{"compound": "orthorhombic Al4Ca2CuPd", "space_group": "Amm2, #38", "method": "DFT-r2SCAN", "stiffness coefficient c44 [GPa]": 41.7, "stiffness coefficient c55 [GPa]": 37.7, "stiffness coefficient c66 [GPa]": 73.7}
{"compound": "Ca2CuGe", "space_group": "P21/m", "method": "DFT-r2SCAN", "average Ca Bader charge [e]": 1.34, "average Cu Bader charge [e]": -1.02, "average Ge Bader charge [e]": -1.66}
{"compound": "orthorhombic Ag2HfK2S4", "space_group": "C222, #21", "method": "r²SCAN+rVV10", "number of 3p electrons per potassium atom in filled states": 6.0, "VBM-referenced center of mass of the occupied K 3p partial DOS [eV]": -13.75, "number of 4d electrons per silver atom in filled states": 9.7, "VBM-referenced center of mass of the occupied Ag 4d partial DOS [eV]": -3.52, "number of 5d electrons per hafnium atom in filled states": 3.0, "number of 3p electrons per sulfur atom in filled states": 4.9}
{"compound": "monoclinic Ge6Mg7Sm4", "space_group": "C2/m, #12", "method": "DFT-r2SCAN", "average volume of samarium atoms by Bader partitioning [Å^3]": 21.2, "average volume of magnesium atoms by Bader partitioning [Å^3]": 7.2, "average volume of germanium atoms by Bader partitioning [Å^3]": 40.8}
{"compound": "monoclinic CoGe4Pd3", "space_group": "Pm, #6", "method": "DFT-r2SCAN", "ħω_p [eV]": 3.30, "Fermi-surface rms average of vF [×10⁵ m/s]": 4.88, "ρ0λ product [×10⁻¹⁶ Ω m²]": 23.8, "min. plasma freq. [eV]": 2.53, "maximum plasma frequency [eV]": 3.72, "product of bulk resistivity and mean free path (ρ0λ) along the optimal axis [×10⁻¹⁶ Ω m²]": 18.1}
{"compound": "orthorhombic Pd3Sb3Sr2", "space_group": "Immm, #71", "method": "r²SCAN+rVV10", "number of 4d electrons per palladium atom in filled states": 9.5, "occupied Pd 4d band center relative to the Fermi level [eV]": -3.01, "number of 5s electrons per antimony atom in filled states": 1.6, "occupied Sb 5s band center relative to the Fermi level [eV]": -9.75, "number of 5p electrons per antimony atom in filled states": 3.9, "occupied Sb 5p band center relative to the Fermi level [eV]": -3.11}
{"compound": "Eu2SeAt2", "space_group": "R-3m", "method": "r²SCAN+rVV10", "effective mass of electrons [mₑ]": 0.53}
{"compound": "BiIn2AlSe6", "space_group": "C2/c", "method": "r²SCAN+rVV10", "distance to the convex hull [meV atom⁻¹]": 71, "cohesive energy [eV atom⁻¹]": 3.41, "theoretical density [g/cc]": 5.38, "heat of formation with spin-orbit effects included [eV atom⁻¹]": -0.601}